r2SCAN run on OsBe4Si [P-6m2] finished: volume = 9 Å³/atom
r2SCAN+rVV10 run on WOF2 [C2/m] finished: volume = 12 Å³/atom